Simulation summary

Task: estimate the MACE-MPA-0 (machine-learned potential) result for Sc6TeSe4 (space group C2/m, No. 12).
Answer: average volume per atom 22 Å^3/atom

Q: What does PBEsol give for Cd8Se5STe2 (space group F222)?
A: The average volume per atom is 23 Å^3/atom.

Q: What does r2SCAN+rVV10 give for GeSb2S4 (space group R-3m, No. 166)?
A: The average volume per atom is 22 Å^3/atom.

Task: estimate the r2SCAN result for Be3Zn3SeTe5 (space group P3m1, No. 156).
Answer: average volume per atom 25 Å^3/atom